BaMgGaSn2 intermetallic [I-4m2] by r2SCAN -> average Bader volume of Ba 29.6 Å^3, average Bader volume of Mg 8.2 Å^3, average Bader volume of Ga 25.8 Å^3, average Bader volume of Sn 39.8 Å^3
Cl2IO2Rb [Cmcm] by r2SCAN+rVV10 -> valence-band separation Ev1 − Ev2 0.00 eV
CaF7P [P-1] by r2SCAN -> main component Vzz of the EFG tensor at Ca 3.20 ×10²¹ V/m², quadrupole asymmetry parameter for calcium 0.47, Ca NQCC (absolute value) 3.16 MHz, Ca NQR frequency ν_NQR (highest line) 0.662 MHz, main component Vzz of the EFG tensor at P -2.44 ×10²¹ V/m², quadrupole asymmetry parameter for phosphorus 0.16
calcium lanthanum titanium oxide CaLaTi2O6 [Pc] by r2SCAN+U -> net magnetization 0.098 T
Dy2OS2 [P21/c] by r2SCAN -> modulus of rigidity (G) 47.8 GPa, Young's modulus of elasticity 124 GPa, Poisson's ratio 0.29, mass density 7.01 g/cc, B 98.7 GPa, AU 0.23
Rh4CuGa5 [P4/mmm] by r2SCAN (remark: metallic, and in good metals electrons carry most of the heat) -> K/μ 2.73, vl 5.25 km/s, transverse speed of sound 2.60 km/s, Debye sound velocity vD 2.92 km/s, Debye characteristic temperature 366 K, minimum lattice thermal conductivity κ_min 1.0 W/(m·K)
LuCoGa5 [P4/mmm] by r2SCAN -> intraband plasma frequency 4.88 eV, r.m.s. Fermi speed 7.66 ×10⁵ m/s, resistivity–mean free path product (ρλ) 16.4 ×10⁻¹⁶ Ω m², minimum plasma frequency 3.75 eV, Drude plasma energy (maximum over directions) 5.35 eV, ρλ product along the best axis 13.7 ×10⁻¹⁶ Ω m²
iridium indium sulfide IrIn4S2 [C2/m] by r2SCAN+rVV10 -> density of states at the Fermi energy including spin-orbit interaction 0.15 per eV per atom
Sr8Ga3 intermetallic [P-1] by r2SCAN -> calculated band-gap energy 0.00 eV
cesium lead plutonium oxide CsPb2PuO6 [R3] by r2SCAN+U -> minimum Pu–O interatomic distance 2.01 Å, minimum Pb–O interatomic distance 2.26 Å, minimum Cs–O interatomic distance 2.97 Å
EuMgPd intermetallic [Pnma] by r2SCAN+U -> average europium spin moment with its induced spin polarisation included 7.2 μ_B
Cl8Ge3Tl2 [C2/m] by r2SCAN+rVV10 -> occupation n_3p per Cl atom 5.4, band center ε_3p − E_VBM of occupied Cl states -2.79 eV